{"formula": "MgLu2HfO6", "sg": "R-3", "xc": "LDA", "shear modulus (Hill average) [GPa]": 74.62, "Young's modulus (Hill average) [GPa]": 187.0, "elastic constant C11 [GPa]": 351.0, "elastic constant C12 [GPa]": 133.7, "elastic constant C13 [GPa]": 47.92}
{"formula": "BaSrAlNbO6", "sg": "F-43m", "xc": "PBEsol", "shear modulus (Hill average) [GPa]": 109.2, "Young's modulus (Hill average) [GPa]": 271.8, "highest zone-centre vibration of the computed cell [cm⁻¹]": 796.2, "Poisson's ratio (Hill average)": 0.244, "longitudinal speed of sound in a polycrystal [km/s]": 7.309, "transverse speed of sound in a polycrystal [km/s]": 4.252}
{"formula": "ordered CsK1.5Na0.5H2Br", "sg": "Amm2", "xc": "PBEsol", "shear modulus (Hill average) [GPa]": 3.46, "Young's modulus (Hill average) [GPa]": 9.49, "Poisson's ratio (Hill average)": 0.369, "longitudinal speed of sound in a polycrystal [km/s]": 2.580, "transverse speed of sound in a polycrystal [km/s]": 1.174}
{"formula": "In5Ga2As3Bi4", "sg": "R3m", "xc": "PET-MAD-S 1.6 (machine-learned potential)", "shear modulus (Hill average) [GPa]": 21.21, "Young's modulus (Hill average) [GPa]": 54.68, "elastic constant C11 [GPa]": 73.00, "elastic constant C12 [GPa]": 28.73, "elastic constant C13 [GPa]": 25.77, "elastic constant C33 [GPa]": 82.12}